{"formula": "solid Lu(C13H28N3)(C5H5)2 (C13H28N3 has SMILES CC(C)N=C([N-]C(C)C)N(C(C)C)C(C)C)", "case": "molecular crystal, SG P21/c, 4 f.u./primitive cell, hypothetical packing modeled on the Y analog", "xc": "PBE0-D4//rev-vdW-DF2", "remark": "the same calculation in rev-vdW-DF2 missed its lab check on differences between like compounds", "static sublimation energy without vibrational contributions [kJ/mol]": 116.9, "latent heat of sublimation at 298 K, estimated by subtracting 2RT from the static energy [kJ/mol]": 112.0, "ΔE_disp (D4 part of the static sublimation energy) [kJ/mol]": 133.2}
{"formula": "solid La(C12H19)3 (C12H19 has SMILES Cc1c(C)c(C)[c-](C(C)C)c1C)", "case": "molecular crystal, space group C2/c, 4 formula units per primitive cell", "xc": "r²SCAN+rVV10//rev-vdW-DF2", "remark": "the same calculation in rev-vdW-DF2 missed its lab check on differences between like compounds", "static sublimation energy without vibrational contributions [kJ/mol]": 184.7, "latent heat of sublimation at 298 K, estimated by subtracting 2RT from the static energy [kJ/mol]": 179.7}
{"formula": "sublimation Fe2(hmds)2(NHtBu)2(s) → Fe2(hmds)2(NHtBu)2(g)", "case": "molecular solid, space group P21/c, 2 f.u. per primitive cell, ordered approximation to the disordered crystal", "xc": "rev-vdW-DF2", "remark": "this method missed its lab check on differences between like compounds; the crystal's bond lengths may be wrong, to judge by measurements; this functional's sublimation energies depend on the pseudopotentials", "static sublimation energy without vibrational contributions [kJ/mol]": 144.4, "latent heat of sublimation at 298 K, estimated by subtracting 2RT from the static energy [kJ/mol]": 139.5, "negative of the intermolecular lattice energy [kJ/mol]": 149.3, "negative of the intramolecular strain energy in the crystal [kJ/mol]": -4.9}
{"formula": "solid Ti(C15H39N4Si3)(Me) (C15H39N4Si3 has SMILES C[Si](C)(C)[N-]CCN(CC[N-][Si](C)(C)C)CC[N-][Si](C)(C)C)", "case": "molecular crystal, space group Pbca, 8 formula units per primitive cell, hypothetical packing copied from the Zr analogue", "xc": "rev-vdW-DF2", "remark": "this method missed its lab check on differences between like compounds; this functional's sublimation energies depend on the pseudopotentials", "static sublimation energy without vibrational contributions [kJ/mol]": 122.1, "latent heat of sublimation at 298 K, estimated by subtracting 2RT from the static energy [kJ/mol]": 117.1, "negative of the intermolecular lattice energy [kJ/mol]": 127.7, "negative of the intramolecular strain energy in the crystal [kJ/mol]": -5.7}